Calculated properties

Q: What does r2SCAN give for Mg4Sb2O9 (P-1)?
A: The hole mass m<sub>h</sub> at 9° off the b-axis is 7.4 m₀, the hole effective mass at 9° from the a axis is 14 m₀ and the hole effective mass at 4 degrees from the direction perpendicular to the ab plane is 45 m₀.

Task: estimate the r2SCAN+U result for the calcium magnesium manganese oxide CaMg<sub>30</sub>MnO<sub>32</sub> (P4/mmm, #123).
Answer: hole effective mass in the ab plane 25 m₀

Q: What does r2SCAN give for the sodium lanthanum bismuth sulfide Na<sub>3</sub>LaBi<sub>2</sub>S<sub>6</sub> (C2/m, #12)?
A: The hole effective mass at 2° from the a axis is 0.66 m₀, the m*<sub>h</sub>,b is 0.79 m₀ and the hole effective mass at 2 degrees from the direction perpendicular to the ab plane is 2.3 m₀.

Q: What does r2SCAN give for the magnesium gallium fluoride MgGaF<sub>5</sub> (P2<sub>1</sub>2<sub>1</sub>2<sub>1</sub>, #19)?
A: The hole effective mass along c is 17 m₀, the effective mass of holes in the a direction is 21 m₀ and the m*<sub>h</sub>,b is 27 m₀.

Q: What does r2SCAN+rVV10 give for C34H22N2S6 (P-1)?
A: The hole effective mass at 11° from the a axis is 1.2 m₀ and the effective hole mass 18° away from the [1−10] direction is 2.7 m₀.

Q: What does r2SCAN+rVV10 give for the strontium tin selenide SrSnSe<sub>2</sub> (P2<sub>1</sub>/m, #11)?
A: The m*<sub>h</sub>,b is 0.15 m₀, the effective mass of holes in the a direction is 0.16 m₀ and the hole effective mass along c is 3.7 m₀.

Task: estimate the r2SCAN result for the silver copper fluoride Ag<sub>6</sub>CuF<sub>8</sub> (C2/m, #12).
Answer: effective mass of holes at 15° to the c-axis 8.4 m₀, m*<sub>h</sub>,b 16 m₀ and hole effective mass m<sub>h</sub>* at 15° from the (100) normal 45 m₀

Task: estimate the r2SCAN+rVV10 result for C8H12Br4CuN6 (P21/c).
Answer: effective hole mass 11° away from the [10−1] direction 7.7 m₀ and effective hole mass 12° away from the [101] direction 20 m₀

Q: What does r2SCAN+rVV10 give for RbLi2OsCl8 (P-1)?
A: The m*<sub>h</sub>,b is 2.8 m₀.

Task: estimate the r2SCAN+rVV10 result for GeH<sub>3</sub>SCl<sub>3</sub> (Cm, #8).
Answer: effective hole mass 5° away from the [10−1] direction 0.30 m₀ and hole mass transverse to that direction 0.32 m₀

Task: estimate the r2SCAN result for Sr3Gd4O9 (R3).
Answer: hole effective mass in the ab plane 6.5 m₀ and hole effective mass along c 2.7 m₀

Task: estimate the r2SCAN+rVV10 result for C<sub>12</sub>H<sub>24</sub>CdN<sub>10</sub>O<sub>10</sub> (P-1, #2).
Answer: hole mass m<sub>h</sub> at 11° off the b-axis 10 m₀ and hole effective mass m<sub>h</sub>* at 11° from the (100) normal 13 m₀

Task: estimate the r2SCAN result for Cs2UF8 (Imm2).
Answer: effective mass of holes in the a direction 41 m₀, m*<sub>h</sub>,b 46 m₀ and hole effective mass along c 49 m₀

Task: estimate the r2SCAN result for the calcium silver gallium fluoride CaAgGaF<sub>6</sub> (P-31c, #163).
Answer: hole effective mass in the ab plane 8.6 m₀ and hole effective mass along c 6.7 m₀

Q: What does r2SCAN give for RbOsO4F (C2/m)?
A: The effective hole mass 21° away from the [10−1] direction is 42 m₀.

Q: What does r2SCAN+rVV10 give for RbCuPuTe3 (Cmcm)?
A: The hole effective mass along c is 1.3 m₀ and the effective mass of holes in the a direction is 1.6 m₀.

Task: estimate the r2SCAN+rVV10 result for Rb5Nb2S4Br9 (Immm).
Answer: effective mass of holes in the a direction 0.99 m₀

Task: estimate the r2SCAN result for the calcium copper oxide CaCu<sub>2</sub>O<sub>4</sub> (I4<sub>1</sub>/amd, #141).
Answer: hole effective mass in the ab plane 3.0 m₀ and hole effective mass along c 3.7 m₀

Task: estimate the r2SCAN+rVV10 result for the potassium strontium bismuth chloride KSrBiCl<sub>6</sub> (P-31c, #163).
Answer: hole effective mass in the ab plane 34 m₀ and hole effective mass along c 33 m₀

Q: What does r2SCAN+rVV10 give for C<sub>11</sub>H<sub>21</sub>NO<sub>4</sub> (P2<sub>1</sub>, #4)?
A: The effective mass of holes in the a direction is 12 m₀ and the m*<sub>h</sub>,b is 18 m₀.

Q: What does r2SCAN+rVV10 give for C<sub>14</sub>H<sub>17</sub>N<sub>3</sub>S (P-1, #2)?
A: The effective hole mass 14° away from the [1−1−1] direction is 3.2 m₀, the effective hole mass 14° away from the [110] direction is 14 m₀ and the effective hole mass 8° away from the [1−11] direction is 27 m₀.

Task: estimate the r2SCAN result for RbK2LaF6 (R3).
Answer: hole effective mass in the ab plane 19 m₀ and hole effective mass along c 21 m₀

Q: What does r2SCAN give for the lithium palladium gallium fluoride LiPdGaF<sub>6</sub> (P-31c, #163)?
A: The hole effective mass in the ab plane is 43 m₀ and the hole effective mass along c is 39 m₀.

Q: What does r2SCAN+rVV10 give for the yttrium gold tin telluride YAuSnTe<sub>3</sub> (P2<sub>1</sub>/m, #11)?
A: The m*<sub>h</sub>,b is 0.24 m₀, the effective hole mass 19° away from the [10−1] direction is 0.48 m₀ and the effective hole mass 9° away from the [101] direction is 0.77 m₀.

Q: What does r2SCAN+rVV10 give for the strontium cadmium chloride Sr<sub>2</sub>CdCl<sub>6</sub> (P2<sub>1</sub>/c, #14)?
A: The hole effective mass at 6 degrees from the direction perpendicular to the ab plane is 1.9 m₀, the m*<sub>h</sub>,b is 10 m₀ and the hole effective mass at 6° from the a axis is 12 m₀.

Task: estimate the r2SCAN+U+rVV10 result for the potassium manganese chromium chloride K<sub>2</sub>MnCrCl<sub>6</sub> (I4/m, #87).
Answer: hole effective mass in the ab plane 11 m₀ and hole effective mass along c 1.1 m₀

Q: What does r2SCAN give for YScUO6 (P-31c)?
A: The hole effective mass in the ab plane is 3.0 m₀ and the hole effective mass along c is 1.6 m₀.

Task: estimate the r2SCAN+rVV10 result for C<sub>6</sub>H<sub>11</sub>N<sub>7</sub>O<sub>4</sub> (P-1, #2).
Answer: effective mass of holes in the a direction 1.4 m₀ and effective hole mass at 19 degrees from the direction perpendicular to the a–c plane 3.4 m₀

Q: What does r2SCAN+rVV10 give for C<sub>10</sub>H<sub>12</sub>Br<sub>4</sub>N<sub>2</sub>Pb (C2/m, #12)?
A: The hole effective mass along c is 0.22 m₀.

Q: What does r2SCAN+rVV10 give for the sodium calcium scandium chloride NaCaScCl<sub>6</sub> (P-31c, #163)?
A: The hole effective mass in the ab plane is 10 m₀ and the hole effective mass along c is 1.1 m₀.

Task: estimate the r2SCAN+U result for TlMn3(BO3)4 (C2).
Answer: effective mass of holes at 19° to the c-axis 1.5 m₀, hole effective mass m<sub>h</sub>* at 19° from the (100) normal 5.5 m₀ and m*<sub>h</sub>,b 5.8 m₀

Q: What does r2SCAN+rVV10 give for the barium lead sulfide BaPb<sub>5</sub>S<sub>6</sub> (C2/m, #12)?
A: The effective mass of holes at 6° to the c-axis is 0.32 m₀, the hole effective mass m<sub>h</sub>* at 6° from the (100) normal is 0.40 m₀ and the m*<sub>h</sub>,b is 0.52 m₀.